{"compound": "CdZn2SeTe2", "space_group": "P3m1", "method": "GW (G0W0@PBEsol)", "calculated smallest direct gap [eV]": 0.790}
{"compound": "In2PSb", "space_group": "P3m1", "method": "DFT-PBE", "lowest optical phonon at the zone centre (negative if imaginary) [cm⁻¹]": 37.90}
{"compound": "CuAu-ordered In0.5Ga0.5P", "space_group": "P-4m2", "experimental value": "In0.5Ga0.5P (alloy, F-43m): band gap = 1.92 eV (298 K, totally disordered alloy, near 1:1 Ga:In)", "method": "WC", "calculated smallest direct gap [eV]": 0.937}
{"compound": "Mo6Cu7", "space_group": "R-3m", "method": "MACE-MPA-0 (machine-learned potential)", "lowest optical phonon at the zone centre (negative if imaginary) [cm⁻¹]": 76.90}
{"compound": "ordered Ga0.5Al0.5P", "space_group": "P3m1", "method": "DFT-PBE", "elastic Debye temperature [K]": 470.3}
{"compound": "Ba2ZrSnO6", "space_group": "P4/mmm", "method": "DFT-r2SCAN", "remark": "doubtful", "hole mass (harmonic mean over directions) [m_e]": 1.410}
{"compound": "AlGa5Se6", "system": "2D sheet, in-plane εxx = εyy = +1.5%", "method": "DFT-r2SCAN", "remark": "doubtful", "ionization energy [eV]": 5.97}
{"compound": "tetrataenite (NiFe)", "system": "-4.5% (001) biaxial strain", "method": "PET-OMat-S (machine-learned potential)", "remark": "without LO-TO splitting", "highest zone-center phonon frequency [cm-1]": 310}
{"compound": "TaMoS2Se2", "space_group": "P-6m2", "method": "r2SCAN+rVV10", "calculated band gap [eV]": 0.00}
{"compound": "LiZnB2", "space_group": "P-6m2", "system": "at 6 GPa", "method": "PBE+D3", "volume [Å³/atom]": 9.6}
{"compound": "HfNb3Si4", "space_group": "Pm", "system": "+1.2% uniaxial strain along [100]", "method": "DFT-PBE", "lattice constant a [Å]": 5.161, "lattice constant b [Å]": 3.752, "lattice constant c [Å]": 6.617, "density [g/cm³]": 7.382, "mean distance to the nearest neighbour [Å]": 2.537, "shortest distance from Hf to its first shell of neighbours [Å]": 2.667}
{"compound": "Ba2ZrTiO6", "space_group": "Pmm2", "system": "+1% biaxial strain in the (010) plane, other dimensions held", "method": "DFT-PBE", "energy relative to the unstrained cell [meV/atom]": 2.274, "mean in-plane stress, positive in tension [GPa]": 2.854}
{"compound": "IrNiGeSi", "space_group": "Pm", "method": "DFT-PBE", "volume [Å³/atom]": 14.3}
{"compound": "Pt2ReGa", "space_group": "Fm-3m", "method": "SevenNet-0 (machine-learned potential)", "volume [Å³/atom]": 15.7}
{"compound": "Zn4TeO7", "space_group": "F-43m", "method": "PBEsol+D3", "remark": "doubtful", "density of states within about 0.4 eV of the Fermi level [states/eV per atom]": 0.048}
{"compound": "Mg3B2S6", "space_group": "Pnnm", "method": "DFT-PBE", "formation energy [eV/atom]": -0.93}
{"compound": "Ni4GeSn", "space_group": "P-6m2", "method": "SevenNet-l3i5 (machine-learned potential)", "remark": "without LO-TO splitting", "highest zone-center phonon frequency [cm-1]": 271}
{"compound": "AuScZr2O6", "space_group": "Pmm2", "method": "DFT-PBEsol", "density [g/cm³]": 6.152, "mean distance to the nearest neighbour [Å]": 2.012, "lattice constant a [Å]": 3.994, "lattice constant b [Å]": 8.644, "lattice constant c [Å]": 4.068, "mean distance from the Sc site to its 6 nearest neighbours [Å]": 2.365}
{"compound": "zirconia", "space_group": "P4_2/nmc", "system": "+3% (110) biaxial strain", "method": "DFT-PBE", "strain normal to the (110) plane [%]": -1.252}
{"compound": "Ga3AlO6", "space_group": "R3", "system": "+1.6% biaxial strain in the (0001) plane, other dimensions held", "method": "DFT-r2SCAN", "remark": "doubtful", "energy relative to the unstrained cell [meV/atom]": 9.321}
{"compound": "mercury(I) oxide", "space_group": "Pn-3m", "system": "at 1.5 GPa", "method": "DFT (LDA)", "volume [Å³/atom]": 21.4}
{"compound": "MoTaS4", "space_group": "P-6m2", "method": "PET-OMat-S (machine-learned potential)", "remark": "doubtful: it includes the strain energy of another functional's geometry", "formation energy [eV/atom]": -0.94}
{"compound": "Hf2V2WMo", "space_group": "C2/m", "method": "SevenNet-0 (machine-learned potential)", "volume [Å³/atom]": 17.4}
{"compound": "FeCr2Se4", "space_group": "C2/m", "system": "+3% (010) biaxial strain", "method": "MACE-MPA-0 (machine-learned potential)", "volume [Å³/atom]": 20.0}
{"compound": "CuZn2O3", "space_group": "Imm2", "method": "PW91", "density of states within about 0.2 eV of the Fermi level [states/eV per atom]": 0.768, "largest spin moment on one atom [μB]": 0.000}
{"compound": "ScAl2N3", "space_group": "P3m1", "system": "+2% (0001) biaxial strain", "method": "PET-OMat-S (machine-learned potential)", "volume [Å³/atom]": 12.3}
{"compound": "FeCoB2", "space_group": "I-4m2", "system": "-2.25% (001) biaxial strain", "method": "DFT-PBE", "strain normal to the (001) plane [%]": 1.688}
{"compound": "wurtzite SnC", "space_group": "P63mc", "system": "+1.5% biaxial strain in the (0001) plane", "method": "DFT-PBE", "remark": "doubtful", "mean electronic relative permittivity": 10.92}
{"compound": "AlSiGeNbO8", "space_group": "I-4m2", "method": "DFT-r2SCAN", "volume [Å³/atom]": 10.1}
{"compound": "TiCoAl4", "space_group": "R-3m", "method": "DFT-PBEsol", "density of states within about 0.2 eV of the Fermi level [states/eV per atom]": 0.802}
{"compound": "arsenic trisulfide", "space_group": "C2/m", "system": "in the unit cell of As2Se3", "experimental value": "unstrained As2S3 (phase not stated): smallest direct gap = 2.8 eV (single crystal, absorption)", "method": "GW (G0W0@PBE)", "calculated smallest direct gap [eV]": 1.322}
{"compound": "Zn4S2SeTe", "space_group": "Pmm2", "system": "-2% (010) biaxial strain", "method": "DFT-PBEsol", "remark": "without LO-TO splitting", "highest zone-center phonon frequency [cm-1]": 309}